{"formula": "Al2O3/Al0.25Ga0.75N(0001)", "case": "interstitial H (charge +1; 0.7 Å into the amorphous Al2O3 from the interface at the Ga face (0001) of Al0.25Ga0.75N; nearest its centre are H at 0.0 Å, H at 0.8 Å and O at 2.2 Å) in a stack", "xc": "PBEsol on HSE06 geometries", "remark": "atoms' shifts narrowly missed their lab check; one small model of the interface; the glass has partly ordered; a bond of the stack has broken", "defect-induced N 1s BE shift in the initial-state approximation (one atom, 3.0 Å from the defect center) [eV]": 0.73, "defect-induced O 1s BE shift in the initial-state approximation (one atom, 3.0 Å from the defect center) [eV]": 0.22, "defect-induced Ga 2p BE shift in the initial-state approximation (one atom, 3.1 Å from the defect center) [eV]": 0.38, "defect-induced Al 2p BE shift in the initial-state approximation (one atom, 3.2 Å from the defect center) [eV]": 0.34, "defect-induced Al 2p BE shift in the initial-state approximation (one atom, 3.3 Å from the defect center) [eV]": 0.28, "defect-induced O 1s BE shift in the initial-state approximation (one atom, 3.3 Å from the defect center) [eV]": 0.25}
{"formula": "Al2O3/GaN(0001)", "case": "N vacancy with added 2 F (charge +1; 1.1 Å into the GaN from the interface at the Ga face (0001) of GaN; nearest its centre are F at 0.9 Å, F at 1.4 Å and Ga at 1.9 Å) in a stack", "xc": "PBEsol on HSE06 geometries", "remark": "atoms' shifts narrowly missed their lab check; one small model of the interface; the glass has partly ordered; includes a wider rearrangement of the stack", "defect-induced N 1s BE shift in the initial-state approximation (one atom, 3.0 Å from the defect center) [eV]": 0.52, "defect-induced N 1s BE shift in the initial-state approximation (one atom, 3.1 Å from the defect center) [eV]": 0.51, "defect-induced Al 2p BE shift in the initial-state approximation (one atom, 3.1 Å from the defect center) [eV]": -0.23, "defect-induced N 1s BE shift in the initial-state approximation (one atom, 3.3 Å from the defect center) [eV]": 0.34, "defect-induced Ga 2p BE shift in the initial-state approximation (one atom, 3.4 Å from the defect center) [eV]": 0.35, "defect-induced N 1s BE shift in the initial-state approximation (one atom, 3.4 Å from the defect center) [eV]": 0.25}
{"formula": "metal-insulator-metal stack of monoclinic (001) HfO2 with (111) TiN electrodes", "case": "O vacancy (0.9 Å outside the electrode's outer plane; nearest its centre are Hf at 1.8 Å, Ti at 1.9 Å and Ti at 2.0 Å) in a stack", "xc": "PBEsol on r2SCAN geometries", "remark": "atoms' shifts narrowly missed their lab check; one small model of the interface", "defect-induced N 1s BE shift in the initial-state approximation (one atom, 2.7 Å from the defect center) [eV]": 0.01, "defect-induced N 1s BE shift in the initial-state approximation (one atom, 2.8 Å from the defect center) [eV]": -0.02, "defect-induced O 1s BE shift in the initial-state approximation (one atom, 2.8 Å from the defect center) [eV]": -0.02, "defect-induced O 1s BE shift in the initial-state approximation (one atom, 2.9 Å from the defect center) [eV]": 0.09, "change in O 1s binding energy on introducing the defect (initial-state model, 2-atom average at 3.1 Å from the defect centre) [eV]": 0.06, "defect-induced Ti 2p BE shift in the initial-state approximation (one atom, 3.3 Å from the defect center) [eV]": 0.01}
{"formula": "SiO2 on Si3N4", "case": "interstitial Si (charge +2; 6.8 Å into the amorphous Si3N4 from the interface; nearest its centre are Si at 0.0 Å, N at 1.7 Å and N at 1.7 Å) in a stack", "xc": "PBEsol on HSE06 geometries", "remark": "atoms' shifts narrowly missed their lab check; one small model of the interface; includes a wider rearrangement of the stack; a bond of the stack has broken", "defect-induced chemical shift of the nitrogen 1s binding energy (initial state, one atom, lower-valued of 2 environments at 1.7 Å from the defect centre) [eV]": 0.16, "initial-state N 1s core-level shift (CLS) in binding energy due to the defect for a single atom at 1.7 Å from its centre (higher in value of 2 inequivalent sites there) [eV]": 0.93, "defect-induced chemical shift of the nitrogen 1s binding energy (initial state, one atom, lower-valued of 2 environments at 1.8 Å from the defect centre) [eV]": 0.65, "initial-state N 1s core-level shift (CLS) in binding energy due to the defect for a single atom at 1.8 Å from its centre (higher in value of 2 inequivalent sites there) [eV]": 1.11, "defect-induced chemical shift of the silicon 2p binding energy (initial state, one atom, lower-valued of 2 environments at 2.8 Å from the defect centre) [eV]": 0.26, "initial-state Si 2p core-level shift (CLS) in binding energy due to the defect for a single atom at 2.8 Å from its centre (higher in value of 2 inequivalent sites there) [eV]": 0.59}
{"formula": "Al0.25Ga0.75N capped with Si3N4 on its polar surfaces", "case": "N dangling bond (backed by two Si) (charge +1; 3.4 Å into the amorphous Si3N4 from the interface at the N face (000-1) of Al0.25Ga0.75N; nearest its centre are N at 0.0 Å, N at 1.5 Å and Si at 1.8 Å) in a stack", "xc": "PBEsol on HSE06 geometries", "remark": "atoms' shifts narrowly missed their lab check; one small model of the interface; the defect has rebonded away from its first site", "defect-induced N 1s BE shift in the initial-state approximation (one atom, 0.0 Å from the defect center) [eV]": 2.04, "defect-induced N 1s BE shift in the initial-state approximation (one atom, 1.5 Å from the defect center) [eV]": 1.31, "defect-induced Si 2p BE shift in the initial-state approximation (one atom, 1.8 Å from the defect center) [eV]": 0.49, "defect-induced Si 2p BE shift in the initial-state approximation (one atom, 1.9 Å from the defect center) [eV]": 0.39, "defect-induced N 1s BE shift in the initial-state approximation (one atom, 2.5 Å from the defect center) [eV]": -0.02, "defect-induced Si 2p BE shift in the initial-state approximation (one atom, 2.6 Å from the defect center) [eV]": -0.27}